DFT results

| crystal | case | method | remark | lattice constant a [Å] | lattice constant b [Å] | lattice constant c [Å] |
|---|---|---|---|---|---|---|
| polar orthorhombic (Pca21) Hf0.5Zr0.5O2 with Ti on 12.5% of the cation sites | (001) film at -2% biaxial strain, one quasi-random Hf14Zr14Ti4O64 cell | r2SCAN+rVV10 | not checked against measurements | 5.131 | 4.896 | 5.096 |